| Compound | System | Functional | Remark | Specific resistance added to the clean boundary's [fΩ m²] | Specific resistance [fΩ m²] | Mean electron reflection probability [%] | Landauer conductance per area [×10¹⁵ S/m²] |
|---|---|---|---|---|---|---|---|
| P at the Σ7(321)[-111] symmetric tilt GB in bcc Mo | substituting for Mo, 2.69 solute atoms per nm² | r2SCAN + Landauer transport | this method missed its lab check on pure metals' clean boundaries; the solute changed the boundary's structure; may not be converged | 0.283 | 1.05 | 55.5 | 0.5293 |
| W on the Al site at the Σ3 (112)[1-10] symmetric tilt grain boundary of CsCl-type NiAl | 4.98 solute atoms per nm² | PBEsol + Landauer transport | the same calculation in r2SCAN missed its lab check on pure metals' clean boundaries; the solute changed the boundary's structure; may not be converged | 1.16 | 1.44 | 60.2 | 0.4176 |
| N in the Σ = 5 (310) symmetric tilt boundary of fcc Rh, tilt axis [001] | interstitial, 1.09 solute atoms per nm² | r2SCAN + Landauer transport | this method missed its lab check on pure metals' clean boundaries; may not be converged | 0.008 | 0.533 | 55.7 | 1.046 |
| Al at the (11-23)[1-100] symmetric tilt grain boundary in hcp Ru | substituting for Ru, 3.63 solute atoms per nm² | r2SCAN + Landauer transport | this method missed its lab check on pure metals' clean boundaries; may not be converged | 0.016 | 0.665 | 53.7 | 0.8070 |
| titanium at the symmetric [1-10] tilt boundary Σ3 (112) of fcc copper | substituting for Cu, 6.39 solute atoms per nm² | r2SCAN + Landauer transport | this method missed its lab check on pure metals' clean boundaries; the solute changed the boundary's structure; may not be converged | 0.44 | 0.545 | 38.1 | 0.6984 |
| Ti in the Σ = 5 (310) symmetric tilt boundary of fcc Ir, tilt axis [001] | substituting for Ir, 1.07 solute atoms per nm² | PBEsol + spin-orbit coupling + Landauer transport | the same calculation in r2SCAN missed its lab check on pure metals' clean boundaries; may not be converged | 0.047 | 0.872 | 63.0 | 0.7223 |
| interstitial O solute at the Σ9 symmetric tilt grain boundary with boundary plane (221) and tilt axis [1-10] in the CsCl-type phase of RuAl | 3.75 solute atoms per nm² | PBEsol + Landauer transport | the same calculation in r2SCAN missed its lab check on pure metals' clean boundaries; may not be converged | 0.308 | 1.13 | 60.9 | 0.5401 |